Simulation summary

Q³ α-cristobalite SiO2(101) surface (4.9 SiOH nm⁻²), band of the O-H stretch of OH bonded to Hf (the highest in wavenumber of 3 such; one mode per cell) at the reacting site before the step Hf-O-H* + ZnEt2 → Hf-O-ZnEt* + C2H6 (earlier: HfCl4 binds at O-H and loses Cl as HCl, then H2O replaces the grafted group's Cl with OH, releasing HCl (three times)), lateral cell size 1.6 nm² / rev-vdW-DF2 / avg. bond length (stretching bonds) 0.964 Å
amorphous Si3N4 with 4.3 NH2 and 4.3 NH per nm², gain peak (mostly the antisymmetric N-H stretch of hydrogen-bonded NH2 bonded to Si) in the infrared difference spectrum (after less before, reacting groups only, field normal to the surface, 20 cm-1 line width) of the step N-H* + HfCl4 → N-HfCl3* + HCl, 1.2 nm² cell / r2SCAN+rVV10 (remark: not checked against measurements; one small patch, and a learned potential made the glass; the product may have lower forms) / increase in infrared intensity per cell (equivalent single line of the same height) 6.5 km/mol